Computed values

HSE06@PBE run on GeSi5 (P3m1), at 2 GPa finished: theoretical minimum direct energy gap = 1.922 eV
PET-OMat-S (machine-learned potential) run on LaNi2Si3 (P6/mmm) finished: Hill shear modulus = 54.86 GPa, polycrystalline Young's modulus (Hill) = 142.8 GPa, elastic constant C11 = 181.2 GPa, elastic constant C12 = 100.3 GPa, elastic constant C13 = 68.85 GPa, elastic constant C33 = 244.8 GPa
GGA-PBE run on tantalum diselenide, two-dimensional (2D) nanosheet, at the lattice parameters of TaS2 finished: vacuum work function = 5.24 eV
PET-OMat-S (machine-learned potential) run on BiO6SbSr (P312), at 15 GPa finished: V/N = 13.7 Å^3/atom
LAK run on BaO6PbSn2 (Amm2) finished: theoretical minimum direct energy gap = 2.568 eV
GGA-PBEsol run on Co2TaTi (P4/mmm), [001]–[110] shear strain: +3.6% finished: mean nearest-neighbor separation = 2.557 angstrom, shortest Co–neighbor distance in the first coordination shell = 2.557 angstrom, d_max from Co to its first coordination shell = 2.619 angstrom
GGA-PBE run on Mo2NbO10V (P4mm), [001]–[100] shear strain: +3.6% finished: mean nearest-neighbor separation = 1.762 angstrom, shortest Mo–neighbor distance in the first coordination shell = 1.782 angstrom, d_max from Mo to its first coordination shell = 1.801 angstrom
r2SCAN meta-GGA run on PbO, sheet, on the lattice of SnO (remark: doubtful: two programs disagree under PBEsol) finished: average Pb-site bond length (3 nearest neighbors) = 2.240 angstrom
GGA-PBEsol run on Hf3N4Zr (Cmmm), biaxial ε∥ = +0.75%, (001) plane finished: V/N = 11.6 Å^3/atom
GGA-PBEsol run on Cs2PbS3 (Cmcm) (remark: doubtful) finished: harmonic average of the effective mass of holes over crystal directions = 0.778 m0
PET-MAD-S 1.6 (machine-learned potential) run on AuLaSi3Sr (Amm2) finished: lowest optical phonon frequency at Γ (imaginary shown as negative) = 49.67 cm-1
GGA-PBEsol run on Co2Cu3Ni3 (P4mm) (remark: doubtful) finished: net magnetization = 0.58 μ_B/atom
GGA-PBE run on GeO2SiSr6 (Pmma), biaxial ε∥ = +0.8%, (001) plane finished: V/N = 26.6 Å^3/atom
GGA-PBE run on Ag6CSe (P-6m2) (remark: doubtful: it includes the strain energy of another functional's geometry) finished: formation energy from the elements = 0.66 eV per atom
SCAN run on HfN2Ta (P-6m2) (remark: doubtful: it includes the strain energy of another functional's geometry) finished: formation energy from the elements = -1.54 eV per atom
r2SCAN meta-GGA run on Cd3Ta (Pm-3m), ε_biax = +1% in the (001) plane, all other strains zero finished: theoretical energy band gap = 0.00 eV
GGA-PBEsol run on HZO (Pc), biaxial ε∥ = -1.6%, (001) plane finished: d_max from Zr to its first coordination shell = 2.221 angstrom, relative change in the (001) interplanar spacing = 1.142 %
HSE06 hybrid DFT run on pyrochlore In2Mn2O7, AFM, alternating (001) planes finished: net magnetization = 0.00 μ_B/atom
GGA-PBE run on CaF4Mg (Cmcm) finished: total energy with respect to the Pmn21 structure = -38.28 meV per atom
DFT-LDA run on CdSm2YZn4 (R-3m), [0001] axis strained uniaxially by -1% finished: lattice parameter along the a axis = 4.864 angstrom, cell length c = 23.77 angstrom, calculated density = 7.810 g cm⁻³, mean nearest-neighbor separation = 2.925 angstrom, shortest Y–neighbor distance in the first coordination shell = 2.980 angstrom, d_max from Y to its first coordination shell = 2.995 angstrom
GGA-PBEsol run on Sn6C5 (C2/m) finished: V/N = 15.0 Å^3/atom
PET-MAD-S 1.6 (machine-learned potential) run on AsBiPbSn (R3m) finished: lowest optical phonon frequency at Γ (imaginary shown as negative) = 27.43 cm-1
GGA-PBEsol run on cubic double perovskite MnO6Sr2W (remark: doubtful) finished: formation energy from the elements = -2.53 eV per atom
HSE06@PBE run on Li2TaNbO6 (R3), -1% biaxial strain in the (0001) plane finished: theoretical energy band gap = 5.49 eV